1. Ba6ZnSnO2 (Imm2): r²SCAN maximum atomic magnetic moment μ_max 0.25 Bohr magnetons, magnetisation μ_0M 0.00 T, abs(P(E_F)) 0.00 %, ferromagnetic stabilization energy relative to the lowest competing magnetic order -6 meV per magnetic atom
2. Rh2Ge3Te3 (#9): r²SCAN+rVV10 net magnetic moment μ 0.00 μB per atom